Calculated properties

compound & case & theory & remark & calculated bandgap (counting any defect levels) [eV] \\
\hline
tetragonal (P42/nmc) phase of HfO$_{2}$ doped with Yb on 12.5% of cation sites, with 3.12% of the O sites vacant for charge compensation & stress-free, one quasi-random Hf28Yb4O62 cell & HSE06 & not checked against measurements; the tetragonal cell is distorted, and is tetragonal only on average; nearer to cubic than to tetragonal; 4f levels left out & 6.01 \\